First-principles data

[HSE06] Ag1 Cl3 K1 [#167], +1.6% biaxial strain in the (0001) plane, other dimensions held (remark: doubtful: the run may have ended in a false, metastable or unconverged electronic or spin state): density of electronic states g(E) within roughly 0.2 eV on either side of the Fermi level = 0.227 states/eV per atom
[PET-OMat-S (machine-learned potential)] Br2 Pt1 [#205] (remark: doubtful: the cell is unstable against strain in DFT): elastic stiffness c11 = -131.9 GPa, elastic stiffness c12 = 168.9 GPa, elastic stiffness c44 = -5.71 GPa
[MACE-MPA-0 (machine-learned potential)] Cd1 Ni1 Pt4 [#123]: wavenumber of the lowest-lying optical phonon at the Brillouin zone centre (negative if imaginary) = 53.03 1/cm
[PBE+U] O3 Ti1 V1 [#161]: V/N = 10.8 Å³ per atom